Simulation summary

DD-PBE0 on HSE06 geometries predicts that the (H_{i} + Sn_{Ga}) complex in hexagonal GaN (charge +1, spin 1/2, about Cs symmetry, nucleus: Ga with 4 N at 1.93 to 1.97 Å, 3.2 Å from the atom with the most spin) (remark: this charge is never the stable one; the isotropic part lacks core polarization) has an A_iso(⁶⁹Ga) of -12.9 MHz and a ⁶⁹Ga anisotropic hyperfine parameter b (A∥ = a + 2b) of -0.63 MHz.